Y2ZnGa5 in I4mm by r2SCAN → real dielectric function ε1(633 nm) -17, optical dielectric constant (imaginary part, 633 nm) 39
RhMn₃V₄ in P4/mmm by r2SCAN → real dielectric function ε1(633 nm) -0.93, optical dielectric constant (imaginary part, 633 nm) 21
ZnRh₄Si₂ in P4/mmm by r2SCAN → real dielectric function ε1(633 nm) -1.5, optical dielectric constant (imaginary part, 633 nm) 16
Fe₄VY in F-43m by r2SCAN → real dielectric function ε1(633 nm) -8.3, optical dielectric constant (imaginary part, 633 nm) 28
Y3TiPd12 in P4/mmm by r2SCAN → real dielectric function ε1(633 nm) 6.9, optical dielectric constant (imaginary part, 633 nm) 23
Sn₂YGe in P4/mmm by r2SCAN → real dielectric function ε1(633 nm) -18, optical dielectric constant (imaginary part, 633 nm) 25
SnGaPdIrSr in P4/nmm by r2SCAN → real dielectric function ε1(633 nm) -8.7, optical dielectric constant (imaginary part, 633 nm) 16
Zn₅CuPd₆ in Cmmm by r2SCAN → real dielectric function ε1(633 nm) -6.0, optical dielectric constant (imaginary part, 633 nm) 14
PtLaCaSi₃ in Fmmm by r2SCAN → real dielectric function ε1(633 nm) 11, optical dielectric constant (imaginary part, 633 nm) 20
ZnRuTi₂ in P4/mmm by r2SCAN → real dielectric function ε1(633 nm) 11, optical dielectric constant (imaginary part, 633 nm) 27
IrMoTa₆ in I4/mmm by r2SCAN → real dielectric function ε1(633 nm) -0.91, optical dielectric constant (imaginary part, 633 nm) 23
AlZn₅ in C2/m by r2SCAN → real dielectric function ε1(633 nm) -33, optical dielectric constant (imaginary part, 633 nm) 6.7
BiCu₃Pd₄ in P4/mmm by r2SCAN → real dielectric function ε1(633 nm) -7.6, optical dielectric constant (imaginary part, 633 nm) 18
Pd₅RuY₆ in Cmmm by r2SCAN → real dielectric function ε1(633 nm) -4.4, optical dielectric constant (imaginary part, 633 nm) 11
Sc₃AsTe₂ in C2/c by r2SCAN → real dielectric function ε1(633 nm) 5.5, optical dielectric constant (imaginary part, 633 nm) 4.6
InPt₂CaSi in P4/nmm by r2SCAN → real dielectric function ε1(633 nm) -11, optical dielectric constant (imaginary part, 633 nm) 15
AgCu₂Pd₄ in R-3m by r2SCAN → real dielectric function ε1(633 nm) -8.5, optical dielectric constant (imaginary part, 633 nm) 18
Pt₅Pd₂Hf in Fmmm by r2SCAN → real dielectric function ε1(633 nm) -10, optical dielectric constant (imaginary part, 633 nm) 28
IrMo₂B₂ in P4/mbm by r2SCAN → real dielectric function ε1(633 nm) 9.5, optical dielectric constant (imaginary part, 633 nm) 28
Ga₂ZnCuSr in I-4m2 by r2SCAN → real dielectric function ε1(633 nm) -6.2, optical dielectric constant (imaginary part, 633 nm) 14
CuRuLa₂ in Fm-3m by r2SCAN → real dielectric function ε1(633 nm) -0.49, optical dielectric constant (imaginary part, 633 nm) 24
Nb₁₄TaGe in P4/mmm by r2SCAN → real dielectric function ε1(633 nm) -9.1, optical dielectric constant (imaginary part, 633 nm) 21
GaIn₅Sr in P4/mmm by r2SCAN → real dielectric function ε1(633 nm) -20, optical dielectric constant (imaginary part, 633 nm) 24
AlGa₃Zn₂ in Cmmm by r2SCAN → real dielectric function ε1(633 nm) -45, optical dielectric constant (imaginary part, 633 nm) 27